{"formula": "Mn1 Ta1 Te5", "sg": "No. 63", "xc": "r2SCAN+rVV10", "states at Fermi level with spin-orbit coupling [per eV per atom]": 0.22}